{"compound": "adsorbate-free Ge(100) with buckled Ge-Ge dimers in a p(2×2) arrangement", "system": "C atom (bonded to 2 O and C, and to Ge of the surface) of intact adsorbed CF3COOH, at a coverage of 0.78/nm²", "method": "r2SCAN+rVV10", "smallest bond length d(C–O) [Å]": 1.38, "maximum C–O bond length [Å]": 1.40, "r(C-C) [Å]": 1.53, "r(C_ads–Ge_surf) [Å]": 2.07, "z coordinate relative to the highest non-hydrogen atom of the slab without adsorbate [Å]": 1.3}